DFT results

Hg3CdSe2Te2 (11-20) surface in R3m, slab thickness = 8.9 Å | HSE | ionization energy: 5.63 eV
CoZrHfSi2 in I-4m2 | PET-OMat-S (machine-learned potential) | heat of formation: -0.54 eV per atom
MgZrNi2Bi2 in Fdd2, Nb substituting for Zr, 1 in 4 | HSE | theoretical width of the largest electronic gap close to EF: 0.329 eV | theoretical energy separation between the highest filled and lowest empty states: 0.000 eV
ordered InP0.8Sb0.2 (010) surface in Imm2, slab thickness = 10.6 Å | HSE | ionization energy: 4.97 eV
HgAg2SiSe3Te (010) surface in Cm, slab thickness = 16.7 Å | mBEEF | ionization energy: 5.94 eV
Ni2Rh5 in I4/mmm, neutral rhodium monovacancy (site 3 of 3), supercell size: 35 atoms | r²SCAN (remark: doubtful) | total spin magnetic moment of the cell: 14.05 Bohr magnetons
PtCu4Ga in P-3m1, (11-20) surface, 8.3 Å film | MACE-MPA-0 (machine-learned potential) | surface energy: 1.08 J/m2
GaNiTa (10-10) surface in P-62m, slab thickness = 16.3 Å | HSE | electronic DOS in a window of about ±0.2 eV centered on the Fermi energy: 0.517 states/eV per atom
ordered In0.6Al0.4Sb (100) surface in Imm2, slab thickness = 6.8 Å | HSEsol | ionization energy: 5.14 eV
Na2Ga2O2SSe in Pm, neutral S-on-Se antisite, 32-atom cell | MVS | theoretical width of the largest electronic gap close to EF: 3.640 eV | theoretical energy separation between the highest filled and lowest empty states: 3.640 eV
Pt2Sn2SSe7 in P1, neutral antisite selenium on the platinum sublattice (next to 6 Se), supercell size: 36 atoms | r2SCAN+rVV10 | average outward displacement of the defect's nearest neighbors: 0.146 Å | max. displacement of host atoms: 0.164 Å
MoYRa2O6 (110) surface in Fm-3m, slab thickness = 6.0 Å | r2SCAN+rVV10 | work function φ: 3.21 eV
Ga3Cu3Rh (0001) surface in P63/m, slab thickness = 10.3 Å | HSE | theoretical band gap Eg: 0.00 eV
NbTaHf2Ge2 (001) surface in Immm, slab thickness = 22.0 Å | rev-vdW-DF2 | electronic DOS in a window of about ±0.2 eV centered on the Fermi energy: 0.585 states/eV per atom
IrNiCu5 in Cm | r2SCAN-L | electronic DOS in a window of about ±0.4 eV centered on the Fermi energy: 0.689 states/eV per atom
In2Ni4Sr in I4/mcm, substitutional lead on the indium site, substituted fraction x = 1/8 | HSE (remark: doubtful: it includes the strain energy of another functional's geometry) | ΔE_sub: 0.31 eV